Simulation summary

1. amorphous SiO$_{2}$ slab bearing 4.1 OH per square nanometer of surface, band of the O-H stretch of hydrogen-bonded OH bonded to Si (the higher in wavenumber of 2 such; one mode per cell) at the reacting site after the step O-H* + Si(nPr)(OMe)3 → O-Si(OMe)3* + C3H8, cell area 1.5 nm²: rev-vdW-DF2 (remark: one small patch, and a learned potential made the glass; the product may have lower forms) mean length of the stretching bonds 0.992 Å